[HISS] Se vacancy decorated with Cl near the amorphous HfO2/monolayer WSe2 interface, z = 1.6 Å into the WSe2 monolayer, with z = 0 at interface 1 (remark: one site in one model; a metastable level in HSE06; the same calculation in HSE06 missed its lab check): ε(+1/0) − E_VBM (monolayer WSe2) = 1.15 eV
[DFT (r2SCAN)] a-Ga2O3, Ga atom (bonded to 5 O; 3.50 Å from the defect) at an O vacancy holding two H (charge +2; as one H on metal and a hydroxyl; the missing O was bonded to 3 Ga; nearest metals Ga at 1.7 Å, Ga at 2.1 Å, Ga at 2.9 Å, Ga at 3.3 Å and Ga at 3.4 Å) (remark: not checked against measurements; a learned potential made the glass; without the cell's charged background, about 0.2 eV higher per unit of positive charge; with the core hole its sign may differ): Ga 1s binding energy shift in the initial-state approximation, relative to the Ga mean in the pristine film = -0.14 eV, initial-state Ga 1s core-level binding energy shift relative to the same atom in the defect-free structure = 0.11 eV
[hybrid DFT (HSE06)] rutile TiO2 in P42/mnm, Ru on Ti's site, charge +2, spin 1, about C2 symmetry, nucleus: Ti with 6 O at 1.89 to 2.13 Å, 3.66 Å from the atom with the most spin, mean of 2 alike: spin-up minus spin-down electron count in the atom's Voronoi cell = 0.007 electrons, s-orbital spin population in the atom's PAW sphere = 0.001 electrons, PAW-sphere p spin population of the atom = 0.001 electrons, d-projected spin magnetization within the atom's PAW sphere = 0.005 electrons
[r2SCAN on HSE06 geometries] cubic gallium phosphide, substitutional Ta impurity at the Ga site, charge 0, spin 1, about Td symmetry, nucleus: Ga with 4 P at 2.36 Å, 7.72 Å from the atom with the most spin, mean of 12 alike (remark: the isotropic part lacks core polarization; in a test radical the isotropic part was over 25% off the all-electron value): Fermi contact term for ⁶⁹Ga = 3.63 MHz, dipolar hyperfine coupling T(⁶⁹Ga) (A∥ = A_iso + 2T) = 0.19 MHz
[r2SCAN+rVV10] a-Si3N4 with F and NH in a rearranged structure, after N → 3 F exchange at 1.7 N per nm², 1.16 nm² surface cell (remark: a rebuilt layer, which a real surface needn't reach; one patch of a glass that a learned potential made): no. of broken back bonds (whole cell) = 3
[DFT (r2SCAN)] an O vacancy holding two H in amorphous In-Ga oxide (In:Ga = 1:1) (remark: a learned potential made the glass; not checked against measurements): σ(E_a,min) over sites for a single metal-to-metal H hop, q = 0 = 0.45 eV, RMS deviation from the site average of the lowest one-jump barrier in charge state 0, from two M–H to one M–H and one OH (M = metal) = 0.09 eV
[TASK] N-on-O substitutional defect near the amorphous HfO2/amorphous InGaZn4O7 heterointerface, 0.8 Å deep in the a-InGaZn4O7 layer measured from interface 2, bonded to 1 Hf, 1 In and 2 Zn (remark: one site in one model; shallow levels aren't counted; includes a wider rearrangement of the stack; a more oxidized form may be more stable): stable defect charge at E_F − E_V = 0, with E_V that of a-InGaZn4O7 = 5 e, thermodynamically stable charge state for E_F at the a-InGaZn4O7 CBM = -1 e
[PBEsol on r2SCAN+rVV10 geometries] rutile TiO2 with 1 Bi for Ti and 1 Ta for Ti in 16 formula units, lowest arrangement found, stress-free, space group P1, the ideal rutile cell's axes a ≤ b (remark: not checked against measurements; the rutile cell can't hold a distortion that may lower it): average Born effective charge of Ti along the a axis = 6.17 e, average Born effective charge of Ti along the b axis = 6.18 e, mean Ti Born charge Z* parallel to the c axis = 7.35 e, average Born effective charge of Bi along the a axis = 4.91 e, average Born effective charge of Bi along the b axis = 4.90 e, mean Bi Born charge Z* parallel to the c axis = 6.21 e
[r2SCAN+rVV10//rev-vdW-DF2] WF6 adsorbed on Si-terminated tetragonal WSi2(112) precovered with 14.5 F per nm², 1.24 nm² cell (remark: the same calculation in rev-vdW-DF2 missed its lab check on clean surfaces; the surface itself rearranges; the layer rearranges into a lower form than its reference; may include a further rebuilding of the surface; it binds differently on the clean surface): ΔE_ads relative to the clean surface (positive = weaker adsorption) = 0.96 eV
[r2SCAN-D4//ωB97X-D3(BJ)] cleavage of the LaCl3–pyridine dative bond in gas-phase LaCl3(py), giving LaCl3 + pyridine, py: pyridine (remark: not checked against measurements): energy required to break the bond at T = 0 K = 1.34 eV
[RPBE//r2SCAN+rVV10] otherwise H-capped (0001) surface of the 4H polytype of SiC, reaction F* + H* → HF(g) (recombinative desorption) at two neighbouring top atoms (Si-F and Si-H), 0.98 nm² supercell (remark: not checked against measurements): E(separated products) − E(initial state) = 3.99 eV
[r2SCAN ΔSCF on HSE06 geometries] Al2O3 on Al0.25Ga0.75N(0001), O atom (bonded to 4 Al at 1.89 to 2.03 Å; 2.3 Å from the defect's centre; 3.1 Å into the amorphous Al2O3 from the interface at the N face (000-1) of Al0.25Ga0.75N) at an O vacancy (charge +2; 1.7 Å into the amorphous Al2O3 from the interface at the N face (000-1) of Al0.25Ga0.75N) in a stack (remark: atoms' shifts narrowly missed their lab check; one small model of the interface; the glass has partly ordered; includes a wider rearrangement of the stack): O 1s core-level shift with respect to the mean binding energy in the interior of a-Al2O3 without the defect = 2.42 eV
[ωB97M-V/SMD//B3LYP-D4] the aqueous reaction H3PO4 + Sc(OH)2(NHScCl2(H2O))(H2O) → ScCl2(OP(O)(OH)2)(H2O) + Sc(OH)2(NH2)(H2O), undissociated molecules at 1 mol/L in pure water, no explicit solvent (remark: checked against only a few measurements): Δ_rG(25 °C) = -75.1 kJ/mol, electronic energy change of the reaction = -78.3 kJ/mol
[r2SCAN ΔSCF on HSE06 geometries] commensurately grown Si0.5Ge0.5 on the (001) surface of silicon, Ge atom (bonded to 1 Si at 2.40 Å and 2 Ge at 2.44 to 2.58 Å; 2.1 Å from the defect's centre; 6.4 Å into the Si0.5Ge0.5 from the interface) at a Si vacancy (charge 0; 4.9 Å into the Si0.5Ge0.5 from the interface) in a stack (remark: atoms' shifts narrowly missed their lab check; one small model of the interface): ΔE_B(Ge 2p) with respect to the mean E_B inside the Si0.5Ge0.5 without the defect = -0.19 eV
[r2SCAN+rVV10] β-ZrF4(-111), ligand transfer F* + SiCl3(CH3) → Cl* + SiFCl2(CH3), which hands Cl to a top Zr atom (originally bonded to 6 F), 1.80 nm² cell: Cl-Zr separation at the saddle point (bond formed in the reaction) = 2.64 Å, Si-F separation at the saddle point (bond formed in the reaction) = 1.98 Å, interatomic Si-Cl distance in the activated complex (bond cleaved by the reaction) = 2.25 Å, interatomic F-Zr distance in the activated complex (bond cleaved by the reaction) = 2.06 Å, lower bound on ν‡, the imaginary frequency at the saddle point = 80 cm⁻¹
[r2SCAN+rVV10] low-cristobalite SiO2(101) carrying 4.9 single (Q³) SiOH groups per 100 Å², reaction O-H* + GeCl4 + NMe3 → O-GeCl3* + NMe3·HCl (first ligand exchange), 1.63 nm² supercell: calculated initial band gap E_g of the thin slab with its surface states = 6.71 eV, calculated HOMO–LUMO gap of the thin slab after reaction (including surface states, any gaseous by-product removed) = 4.97 eV
[r2SCAN on HSE06 geometries] monoclinic hafnium oxide, substitutional Hg impurity at the Hf site, charge -3, spin 1/2, about C1 symmetry, nucleus: O with 3 Hf at 2.03 to 2.15 Å, 2.55 Å from the atom with the most spin (remark: this charge is never the stable one): quadrupolar coupling constant χ of oxygen-17 = -0.90 MHz, spin-up minus spin-down electron count in the atom's Voronoi cell = 0.055 electrons
[TASK on r2SCAN geometries] cubic SrTiO3 (Pm-3m) with La on 6.25% of the Sr sites (1.0×10²¹ cm⁻³), periodic array of neutral dopants, at the undoped r2SCAN lattice, no spin-orbit coupling (remark: not checked against measurements; forms that distort the whole host were lower): E_F relative to the CB edge (undoped host, equal number of excess electrons, jellium countercharge) = 0.140 eV
[r2SCAN+rVV10] bare Al(111), band of the rock of CH3 bonded to Si (the highest in wavenumber of 3 such; 3 modes per cell) at the reacting site after the step SiMe3(NMe2) → SiMe3* + NMe2*, 1.1 nm² cell (remark: such values missed their lab check in r2SCAN+rVV10; the product may have lower forms): mean harmonic wavenumber weighted by IR intensity = 824 cm⁻¹, harmonic frequency with H replaced by D = 675 cm⁻¹
[PBEsol on HSE06 geometries] wurtzite aluminum nitride in P63mc, no. 186, Ga–vacancy defect pair (Ga_Al–Va_N), charge -2, spin 1/2, about Cs symmetry, nucleus: Al with 4 N at 1.88 to 1.91 Å, 3.32 Å from the atom with the most spin, mean of 2 alike (remark: the isotropic part lacks core polarization): isotropic ²⁷Al HFCC = 18.1 MHz, axial part b of the aluminum-27 hyperfine interaction (A∥ = A_iso + 2b) = 1.12 MHz
[HISS] wurtzite zinc oxide in P63mc, no. 186, substitutional P impurity at the O site, net magnetization 1 μB (q = 0), 0 μB (q = -1) (remark: such values missed their lab check): classical (Franck-Condon) emission energy for radiative electron capture at charge 0 = 0.36 eV, vertical optical ionization energy, electron to the conduction band, initial charge state -1 = 1.84 eV, E_em^vert (h⁺ capture, initial q = -1) = 1.62 eV, E_abs for hole photoemission to the valence band from q = 0 (vertical) = 3.10 eV
[HSE06 on r2SCAN geometries] a-InZnO (In:Zn = 2:1), In atom (with a share of the trapped electrons; neighbours O at 2.07, 2.40, 2.41 and 2.46 Å; nearest metal In at 3.00 Å; 1.59 Å from the defect) at an O vacancy (charge 0; the missing O was bonded to 3 In and 1 Zn; nearest metals In at 1.6 Å, In at 2.1 Å, In at 2.4 Å, Zn at 2.7 Å and In at 3.7 Å) (remark: such values missed their lab check, which had only other elements; a learned potential made the glass; it may ionize in a larger cell): ¹¹⁵In quadrupolar coupling constant C_Q = -462 MHz, asymmetry parameter η of the electric field gradient tensor = 0.13
[transition-state theory on RPBE with PBEsol's prefactor] one adsorbed Os atom on an Pd(111) substrate (remark: the same calculation in r2SCAN+rVV10 missed its lab check on barriers; functionals disagree on its spin; the slab's magnetism may be an artefact): k_hop per path along the easiest direction (T = 25 °C) = 7.1e+10 s⁻¹
[HSE06 on r2SCAN geometries] AlF3, recoiling F atom, α-AlF3 structure, bonded to 2 Al, 176-atom cell at 0 K, kicked about 3° off [10-10], 49° from pointing at a bonded neighbour, on a line that passes 0.3 Å from the F atom 5.0 Å ahead, one trajectory after a recoil of 29.7 eV (remark: not checked against measurements): E_stored (relaxed defect configuration) = 5.42 eV
[hybrid DFT (HSE06)] O_i near the m-HfO2(001)/a-SiO2 interface, 2.2 Å into the monoclinic HfO2 from interface 1, bonded to 2 Hf + 1 O at charge +2, bonded to 2 Hf + 1 Si at charge -2 (remark: one site in one model; its depth differs with its charge; this method missed its lab check): 17O isotropic hyperfine interaction at the main spin-bearing atom, charge state +1 = -50.4 MHz
[HISS] c-indium oxide, substitutional As impurity at the O site, N↑ − N↓ equivalent to 0 μB at q = +3 and 1 μB at q = +2, higher-lying local minimum at q = +3 (remark: it has rearranged away from the named sites; a lower electronic state was found; one charge is never the lowest (negative U); one vibration describes it poorly; such values missed their lab check): Huang–Rhys S of the final charge state +3 after a vertical transition at the geometry of charge state +2 = 48, effective vibrational energy ħΩ of the charge +3 state along the +3/+2 configuration coordinate = 52 meV, effective vibrational energy ħΩ of the charge +2 state along the +3/+2 configuration coordinate = 36 meV
[LAK ΔSCF on r2SCAN geometries] amorphous In-Ga-Zn oxide (In:Ga:Zn = 10:1:1), nearest metal to an H on metal at an O vacancy holding two H (charge 0) (remark: not checked against measurements; a learned potential made the glass; some sites include a lasting rearrangement of the glass): mean shift in In 3d core-electron binding energy (ΔCEBE) across 10 sites where the atom is indium, measured from that element's average in the defect-free film = 0.03 eV, In 3d CLS (min. of 10 In sites, site BE minus average In BE in the defect-free film) = -0.28 eV, In 3d core-level binding energy shift relative to the In average in the defect-free film (maximum over 10 sites where the atom is In) = 0.38 eV, 1σ of the In 3d CLS (N = 10 sites with In as that atom) = 0.26 eV, In 3d core-level binding energy shift relative to the In average in the defect-free film, averaged over the 3 sites bonded to 4 O and 1 H = -0.03 eV, In 3d core-level binding energy shift relative to the In average in the defect-free film, averaged over the 5 sites bonded to 5 O and 1 H = 0.01 eV
[B3LYP-D4/C-PCM] second transition state for cleavage of the Sn–O bond in the SnO2 cluster model Sn(OH)3-OSn(OH)3 by HF2⁻ in water, 4 further explicit waters, etchant at 1 mol/L, a path on which the metal first binds the new group; at this point: Sn-F forms and H transfer: interatomic distance r(Sn-O) for the bond to the departing group = 2.097 Å, imag. freq. (abs. value) = 100 cm⁻¹, incipient Sn–F bond length = 2.895 Å, angle θ between the incipient bond and the bond to the leaving group (LG) = 71 deg
[r2SCAN+rVV10//rev-vdW-DF2] reaction Rh(acac)(cod)* → Rh(acac)* + cod* on Rh(111) precovered with 0.6 acac per nm², 1.57 nm² cell, acac: acetylacetonate, cod: 1,5-cyclooctadiene (remark: the same calculation in rev-vdW-DF2 missed its lab check on clean surfaces' barriers; DFT didn't follow the whole path; the slab's lower magnetic state isn't used): activation energy from the adsorbed reactant = 1.97 eV, TS energy vs. gas-phase reactant = -1.37 eV
[transition-state theory with Eckart tunneling on PW6B95-D3(BJ)//ωB97X-D3(BJ)] the gas-phase silylation BBr3 + Si2Cl6 → BBr2SiCl3 + SiBrCl3 (remark: not checked against measurements): log10 of the high-pressure-limit rate constant (cm³ molecule⁻¹ s⁻¹) at 100 °C = -46.2, log10 of the high-pressure-limit rate constant (cm³ molecule⁻¹ s⁻¹) at 200 °C = -39.8, log10 of the high-pressure-limit rate constant (cm³ molecule⁻¹ s⁻¹) at 300 °C = -35.6, log10 of the high-pressure-limit rate constant (cm³ molecule⁻¹ s⁻¹) at 400 °C = -32.6
[rev-vdW-DF2] bilayer of CdI2-type ZnBr2 on SnS2 in parallel AbC AbC stacking (sites lettered from the bottom), sites labeled bottom to top, uppercase for anions and lowercase for cations, strained to the same lattice parameter (remark: not checked against measurements): valence band edge referenced to the upper vacuum level = -6.859 eV, vacuum-aligned CBM (top-side vacuum reference) = -5.343 eV
[HSE06 (partly with r2SCAN force constants) + T-matrix and Boltzmann transport] α-gallium nitride, Fe at an interstitial site, charge state +3, 5 unpaired electrons, free-carrier scattering neglected, defect concentration 1 × 10²⁰ cm⁻³, directionally averaged (remark: the same calculation in r2SCAN missed its lab check on dopants that give free carriers; the defect's scattering is probably a little low; leaves out scattering by the defect's spin or reorientation): κ_lat at room temperature with boundary scattering (L = 20 nm) = 13.5 W/mK, κ_lat at room temperature with boundary scattering (L = 100 nm) = 25.5 W/mK, κ_lat at room temperature with boundary scattering (L = 1000 nm) = 46.4 W/mK